Calculated properties

At the RPBE//rev-vdW-DF2 level, the reaction BHN(C(CH3)(NCH3))(CH3)* → Me-amd* + BH* on Ru(0001) (Me-amd: N,N'-dimethylacetamidinate) shows an activation energy from the adsorbed reactant of 0.83 eV.

According to rev-vdW-DF2, C diffusion into the Si-terminated PtSi(011) surface (axes b < a < c, 1.3 C atoms/nm², from its most stable site up to 2.37 Å deep to that 2.37 to 4.73 Å deep) (remark: not checked against measurements; a host atom moved far off its site) has a zero-point-exclusive overall barrier height of 0.93 eV, a change in the energy barrier on including zero-point energy of -0.04 eV and a pre-exponential factor at 300 °C of 9.2e+12 s⁻¹.

At the rev-vdW-DF2 level, CH$_3$C(CH$_3$)CH$_3$ on Si-terminated tetragonal WSi$_2$(112) shows a net Bader charge of the adsorbate of -0.59 e, a ΔWF on adsorption, 1.24 nm² per adsorbate of -0.23 eV and a highest harmonic wavenumber of the adsorbate of 2991 cm^-1.

According to RPBE on rescaled r2SCAN geometries, the V_Ti–C complex in TiAl$_3$ in I4/mmm, tetragonal (C coordinated by 4 Al and 1 Ti) (remark: not checked against measurements; a site further from the vacancy may bind it more) has a binding energy of interstitial carbon to the vacancy excluding ZPE (positive for attraction) of -0.40 eV and a zero-point-corrected vacancy binding energy E$_{bind}$ of interstitial C (ZPE from r2SCAN, positive when binding is favorable) of -0.39 eV.

At the HSE06 on r2SCAN+rVV10 geometries level, Ce-doped polar orthorhombic (Pca2_1) HfO$_2$ with Ce on 6.25% of cation sites, the dopants filling adjacent cation planes normal to the polar phase's c axis in turn (stress: 0, cell: Hf$_{30}$Ce$_2$O$_{64}$, polarization switching: homogeneous, path: via tetragonal) shows a theoretical band-gap energy (at the transition state) of 4.09 eV.

At the ωB97X-D3(BJ) level, gaseous Mo(NtBu)2(NMe2)⁻ (singlet, anion of: bis(tert-butylimido)(dimethylamido)molybdenum) shows a Mo partial atomic charge (Hirshfeld) of 0.35 e, a Hirshfeld charge on each tert-butylimido ligand of -0.52 e and a Hirshfeld partial charge of the N(CH3)2 ligand of -0.32 e.

According to r2SCAN+rVV10, a slab model of the orthorhombic Pca21 HfO$_2$ (110) surface (free-standing, 8 cation layers) (polar axis along c, 3 O per surface replaced by 2 F each, per 36 Å² cell) (remark: not checked against measurements; it may have no barrier to the lower form; only metastable) has a percent change in the distance between cation planes 1 and 2 with respect to the bulk (counting inward from each surface and averaging the two) of 6.2 %, a percent change in the distance between cation planes 2 and 3 with respect to the bulk (counting inward from each surface and averaging the two) of 2.8 %, a percent change in the distance between cation planes 3 and 4 with respect to the bulk (counting inward from each surface and averaging the two) of -0.2 % and a percent change in the distance between cation planes 4 and 5 with respect to the bulk (counting inward from each surface and averaging the two) of -0.2 %.

According to transition-state theory on HSE06-D3(BJ)//r2SCAN+rVV10 (no better than guessing on published processes), the initial uptake of MoO2Cl2 after the inhibitor butanethiol (100 Pa; a full layer wherever it stays) on Si(100)-(2×1), with one OH and one H on each dimer, and every OH on the same side of the row versus amorphous HfO2 with 6.7 OH per nm² (precursor supplied at 10 Pa) (remark: r2SCAN+rVV10 missed its lab check on sticking probabilities; first steps on ideal surfaces, not a film's selectivity; one patch of a glass that a learned potential made; the limits are for a further step that takes 1 s or no time; this approach missed its lab check on selectivity) has a lower limit of log10 of the uptake rate on hydroxylated Si over that on HfO2 (250 °C) of -2.2, a lower limit of log10 of the uptake rate on hydroxylated Si over that on HfO2 (400 °C) of -2.8, a upper limit of log10 of the uptake rate on hydroxylated Si over that on HfO2 (250 °C) of 0.5 and a upper limit of log10 of the uptake rate on hydroxylated Si over that on HfO2 (400 °C) of 0.3.

According to transition-state theory on rev-vdW-DF2//r2SCAN+rVV10, the reaction O-H* + Mo(NtBu)2(NMe2)2 → O-Mo(NtBu)2(NMe2)* + HNMe2 (Mo(NtBu)2(NMe2)2 = bis(tert-butylimido)bis(dimethylamido)molybdenum) at a full inhibitor layer of trimethoxy(propyl)silane (bound by Si(nPr)(OMe)3 + H* → SiC5H13O2* + CH4O; 2.8 per nm²) on amorphous SiO2 with 4.1 OH per nm² (1.45 nm² cell, gas at 10 Pa) (remark: not checked against measurements; from a constrained structure, not a true saddle; one patch of a glass that a learned potential made; the slab has a lower form; with estimated vibrations) has a common logarithm of the forward reaction rate coefficient (per second, from the adsorbed state) at 250 °C of -43.5.

At the rev-vdW-DF2 level, the reaction cyclo[C(CH3)(NCH3)N(CH3)Si]* → SiN(C(CH3)(NCH3))(CH3)* on Ir(111) (remark: not checked against measurements) shows a ΔE$_{rxn}$ (species adsorbed separately) of -0.18 eV.

At the LAK on r2SCAN geometries level, an O atom (bonded to 1 Ga and 3 Zn; to 1 Ga and 2 Zn without the defect; 3.31 Å from the defect) at an O vacancy holding two H (charge 0; as two H on metals; the missing O was bonded to 2 Ga and 1 Zn; nearest metals Ga at 1.8 Å, Zn at 2.0 Å, Zn at 2.5 Å, Zn at 2.6 Å and Zn at 3.5 Å) in amorphous Ga-Zn mixed oxide with a molar Ga-to-Zn ratio of 1:2 (remark: such values missed their lab check; a learned potential made the glass; includes a lasting rearrangement of the glass) shows a ¹⁷O quadrupole coupling constant (C_Q) of 3.90 MHz.

At the transition-state theory on r2SCAN+rVV10 (no better than guessing on published processes) level, the initial uptake of MoO2Br2 after the inhibitor (dimethylamino)trimethylsilane (100 Pa; a layer with a one-molecule gap in each cell wherever it stays) on bare TiN(100) versus amorphous SiO$_2$ with 4.1 OH per nm² (precursor supplied at 10 Pa) (remark: this method missed its lab check on sticking probabilities; first steps on ideal surfaces, not a film's selectivity; one patch of a glass that a learned potential made; the slab has a lower form; this approach missed its lab check on selectivity) shows a log₁₀ of the uptake selectivity ratio, TiN(100) over SiO$_2$, at 250 °C of 6.8.